First-principles data

ωB97M-V without VV10//ωB97X-D3(BJ) predicts that gaseous Ge(OAc)2 (name: bis(acetato)germanium) has a net dipole moment of 1.62 D. ωB97M-V without VV10//ωB97X-D3(BJ) gives gaseous AlCl3(PH3) (name: trichloro(phosphine)aluminium) a net dipole moment of 5.50 D. ωB97M-V without VV10//ωB97X-D3(BJ) predicts that gaseous Si(NC4H8) (name: (pyrrolidino)silicon) has a net dipole moment of 2.48 D. scalar-relativistic r²SCAN predicts that the Zr + Bi system (two neutral atoms in free space) (lowest state identified, negative values mean the bismuth end is negative) has a μ at 2.4 Å separation of -4.54 D. scalar-relativistic r²SCAN gives an isolated pair of neutral Cs and Os atoms (lowest electronic state found, positive if the Os end is positive) a μ at 0.9 Å separation of 3.34 D, a μ at 1 Å separation of -0.64 D, a μ at 1.1 Å separation of -1.92 D, a μ at 1.2 Å separation of -1.20 D, a μ at 1.3 Å separation of -0.54 D and a μ at 1.4 Å separation of -0.42 D. ωB97X-D3(BJ) gives gaseous GeCl3SiH3 a net dipole moment of 2.91 D. scalar-relativistic r²SCAN gives the In + Ta system (two neutral atoms in free space) (lowest state identified, negative values mean the tantalum end is negative) a μ at 1.5 Å separation of 2.78 D, a μ at 1.6 Å separation of 2.39 D, a μ at 1.8 Å separation of 2.30 D, a μ at 2 Å separation of 0.98 D, a μ at 2.2 Å separation of 1.24 D and a μ at 2.4 Å separation of 1.33 D. PBE0-D3(BJ) gives gaseous InH2(NHtBu) a permanent electric dipole moment of 0.54 D, an energy of the highest occupied molecular orbital of -6.38 eV, a computed HOMO/LUMO gap, ΔE_H-L of 5.25 eV, a ZPE correction to the electronic energy of 392.8 kJ/mol, a S⦵(298 K) of 394 J/(mol K) and an ω of the strongest IR band (harmonic) of 1833 1/cm. scalar-relativistic r²SCAN gives the Sr + Cs system (two neutral atoms in free space) (lowest state identified, negative values mean the cesium end is negative) a μ at 1.4 Å separation of -0.39 D, a μ at 1.5 Å separation of -0.96 D, a μ at 1.6 Å separation of -0.56 D, a μ at 1.8 Å separation of 0.01 D, a μ at 2 Å separation of 1.05 D and a μ at 2.2 Å separation of 1.43 D. ωB97M-V without VV10//ωB97X-D3(BJ) gives gaseous AlH3(AsH3) (name: (arsine)trihydridoaluminium) a net dipole moment of 3.80 D. ωB97X-D3(BJ) gives gaseous Al(OSi(OH)(OSiH3)2)(CH3CH(CH3)O)(CH3) a net dipole moment of 2.81 D. ωB97X-D3(BJ) gives gaseous Ti(CH3N(CH3)NH)Cl3 a net dipole moment of 6.47 D. ωB97M-V without VV10//ωB97X-D3(BJ) predicts that gaseous SbCl2(SH) (name: dichloro(sulfanyl)antimony) has a net dipole moment of 1.80 D. ωB97X-D3(BJ) gives gaseous Hf(OC6H5)(N(CH3)2)3 a net dipole moment of 1.75 D. PBE0-D3(BJ) predicts that gaseous LaCp2(CF3) has a permanent electric dipole moment of 3.99 D, an energy of the highest occupied molecular orbital of -6.76 eV, a computed HOMO/LUMO gap, ΔE_H-L of 5.28 eV, a ZPE correction to the electronic energy of 469.3 kJ/mol, a S⦵(298 K) of 527 J/(mol K) and an ω of the strongest IR band (harmonic) of 793 1/cm. PBE0-D3(BJ) gives gaseous Ni(triaz)2 (triaz: 1,3-diisopropyltriazenido) (remark: a ground state's spin is unsure) a permanent electric dipole moment of 0.14 D, an energy of the highest occupied molecular orbital of -5.78 eV, a computed HOMO/LUMO gap, ΔE_H-L of 4.74 eV, a ZPE correction to the electronic energy of 1077.4 kJ/mol, a S⦵(298 K) of 671 J/(mol K) and an ω of the strongest IR band (harmonic) of 1408 1/cm.